amorphous InGaZnO4 (cooled at 270 K/ps), O atom (bonded to 2 In and 1 Ga at 1.84 to 2.20 Å), defect-free, quenched sample 2
functional: r2SCAN
remark: such values missed their lab check; a learned potential made the glass
¹⁷O NMR quadrupolar coupling parameter C_Q: 5.33 MHz
quadrupole asymmetry parameter η: 0.41